DFT results

At the r²SCAN level, interstitial O near the interface of Si4O5N2 on Si(001) (0.1 Å into the amorphous Si4O5N2 from interface 1, bonded to 2 Si at charge 0, bonded to 2 Si at charge -2) (remark: one site in one model; a metastable level in HSE06; its rebonding leaves an atom further out short of a bond; the same calculation in HSE06 missed its lab check) shows a transition level above valence band of Si (-1/-2) of 0.49 eV.